A substitutional Pt atom complexed with Na at an interstitial site (Pt_Si–Na_i) in diamond cubic silicon (Fd-3m) (charge 0, spin 1/2, about C1 symmetry, nucleus: Si with 3 Si at 2.28 to 2.50 Å, 1 Pt at 2.37 Å and 1 Na at 2.56 Å, 2.37 Å from the atom with the most spin) was studied in DD-PBE0 on HSE06 geometries (remark: the ground state is unsure; the isotropic part lacks core polarization), where its A_iso(²⁹Si) equals -23.3 MHz and its anisotropic ²⁹Si hyperfine constant b (A∥ = a + 2b) equals -4.51 MHz.

Zn replacing Si (Zn_Si) in zinc-blende GeSi (an ordered alloy, charge 0, spin 1, about C3v symmetry, nucleus: Si with 4 Ge at 2.40 Å, 6.04 Å from the atom with the most spin, mean of 6 alike) was studied in hybrid DFT (HSE06) (remark: probably depends on the cell's size; the isotropic part lacks core polarization), where its A_iso(²⁹Si) equals -0.95 MHz and its anisotropic ²⁹Si hyperfine constant b (A∥ = a + 2b) equals -1.12 MHz.

Within DD-PBE0 on HSE06 geometries, Cl on C's site next to interstitial N in 4H-SiC (P63mc) (4H polytype, charge -1, spin 1/2, on the hexagonal site of C, about Cs symmetry, nucleus: Si with 4 C at 1.84 to 1.90 Å and 1 Si at 2.51 Å, 2.51 Å from the atom with the most spin, mean of 2 alike) (remark: rough, as it's sensitive to the k-mesh; the isotropic part lacks core polarization) is found to have an A_iso(²⁹Si) of -28.7 MHz and an anisotropic ²⁹Si hyperfine constant b (A∥ = a + 2b) of -1.28 MHz.

Within r²SCAN on HSE06 geometries, Al replacing Si (Al_Si) in tetragonal ZrSiO4 (zirconium orthosilicate) (I4_1/amd) (charge 0, spin 1/2, about Cs symmetry, nucleus: Si with 4 O at 1.62 to 1.63 Å, 3.3 Å from the atom with the most spin) (remark: a lower, rearranged state exists; the isotropic part lacks core polarization) is found to have an A_iso(²⁹Si) of 2.95 MHz and an anisotropic ²⁹Si hyperfine constant b (A∥ = a + 2b) of -0.27 MHz.